NaCaFe4P4 (P4/mmm) by r2SCAN+rVV10 -> net magnetic moment μ 0.00 μ_B/atom
Cu3FeF6 (P-31m) by r2SCAN+U -> maximum local magnetic moment 4.03 Bohr magnetons, magnetic polarization J 0.00 T, energy gain of the FM state over the most stable alternative spin configuration -10 meV per magnetic atom
ScMgGe (Pnma) by r2SCAN -> G-modulus 53 GPa, Young's modulus 129 GPa
CsLiHgCl4 (Ama2) by HSE06 -> calculated minimum direct band gap 4.48 eV
Re2FeCoB2 (Pmc2_1) by r2SCAN -> average volume per atom 10.0 Å^3/atom
LiAlO2 (I-42d) by HSE06 -> calculated minimum direct band gap 7.15 eV
Fe2VSb3O12 (I4_1md) by r2SCAN+U -> G-modulus 104 GPa, Young's modulus 268 GPa
CsNaCdO2 (P2_1/c) by r2SCAN -> net magnetic moment μ 0.00 μ_B/atom